Compound; Symmetry; Case; Theory; Remark; Isotropic ¹¹⁹Sn hyperfine coupling constant A_iso [MHz]; Axial component b of the tin-119 hyperfine tensor (A∥ = A_iso + 2b) [MHz]
rutile tin dioxide; P42/mnm, tetragonal; Sn-site Cd, charge 0, spin 1, about D2h symmetry, nucleus: Sn with 6 O at 2.06 Å, 7.07 Å from the atom with the most spin, mean of 2 alike; r²SCAN on HSE06 geometries; the isotropic part lacks core polarization; 20.2; -1.83